First-principles data

compound & symmetry & case & functional & remark & surface formation energy [J m-2] & experimental value \\
\hline
Mg4TeSe3 (221) surface & P-43m & - & r2SCAN+rVV10 & - & 0.71 & - \\
BaNi2P4 (133) surface & Fddd & no spin & r2SCAN meta-GGA & - & 0.77 & - \\
NiAl4GeO9 (001) surface & P-1 & - & r2SCAN+U & - & 1.51 & - \\
wolframite-type magnesium molybdate (111) surface & - & - & r2SCAN meta-GGA & - & 0.76 & - \\
Ru2Si & Pnma & (210) surface & r2SCAN meta-GGA & - & 2.26 & - \\
TiTaVCo3Sn2Bi & Cm & (010) surface, no spin & r2SCAN meta-GGA & - & 2.02 & - \\
HgAl4 (001) surface & Pmmn & another cut & r2SCAN meta-GGA & - & 0.28 & - \\
Y2AuAlO5 & P-6m2 & (11-20) surface & r2SCAN meta-GGA & - & 0.92 & - \\
Pt5Al (10-11) surface & P-62m & - & r2SCAN meta-GGA & - & 1.71 & - \\
BeAl2C2 (112) surface & P-4m2 & - & r2SCAN meta-GGA & - & 1.85 & - \\
hexagonal diamond Si & P63/mmc & (10-11) surface & r2SCAN meta-GGA & - & 1.58 & Si (Fd-3m): surface energy = 1.23 J/m² ({111} implied) \\
Li3La3W2O12 (211) surface & Ia-3d & - & r2SCAN meta-GGA & - & 1.24 & - \\
MgRhSn2 (10-1) surface & C2/m & - & r2SCAN meta-GGA & - & 0.91 & - \\
La2TiN3 (103) surface & Immm & - & r2SCAN meta-GGA & - & 0.57 & - \\
Th3HfO8 (411) surface & P21/c & - & r2SCAN meta-GGA & perhaps lowered by a distortion & 1.01 & - \\
Li4Sc3Zr7Ir8Cu3Sn6Sb4 (001) surface & Pm & - & r2SCAN meta-GGA & - & 1.41 & - \\
YPt4Zn (311) surface & F-43m & - & GGA-PBEsol & - & 1.67 & - \\
Ti4NbOs (010) surface & C2/m & - & r2SCAN meta-GGA & - & 2.17 & - \\
PrRhTe & F-43m & (331) surface & r2SCAN+rVV10 & may be polar & 1.23 & - \\
Ca6Bi2S3 (021) surface & C2/m & - & r2SCAN+rVV10 & - & 0.57 & - \\
Mg27Cd8SnTe36 (111) surface & P-4m2 & - & r2SCAN meta-GGA & - & 0.42 & - \\
Sr2CoAlO5 (110) surface & Ima2 & - & r2SCAN meta-GGA & - & 0.98 & - \\
RbTl3Cr2V2Cl12 & Pm & (010) surface & r2SCAN meta-GGA & - & 0.12 & - \\
Pb5Ir3O14 (10-11) surface & R-3m & - & r2SCAN meta-GGA & - & 0.86 & - \\
Ni7In2GaN2 & Amm2 & (010) surface, no spin & r2SCAN meta-GGA & - & 1.17 & - \\
K2Ir3Ge3 & Cmcm & (010) surface & r2SCAN meta-GGA & - & 0.24 & - \\
Sc4TiN4 (310) surface & I4/m & - & r2SCAN meta-GGA & - & 1.46 & - \\
Hf5Zr3As2N8Te2 (0001) surface & P3m1 & - & r2SCAN meta-GGA & - & 0.45 & - \\
Cs5In(CN2)3 (10-1) surface & P1 & - & r2SCAN meta-GGA & - & 0.20 & - \\
SrCu3O4 (121) surface & Cmmm & - & r2SCAN meta-GGA & - & 0.97 & - \\
half-Heusler NbRuSb (110) surface & - & - & r2SCAN meta-GGA & - & 1.97 & - \\
Th3UC4 & Cmmm & (201) surface & r2SCAN meta-GGA & - & 0.96 & - \\